DFT results

Within rVV10, Mo₃ReS₄Se₄ [P3m1, No. 156] is found to have a density of states within about 0.4 eV of the Fermi level of 0.361 states/eV per atom.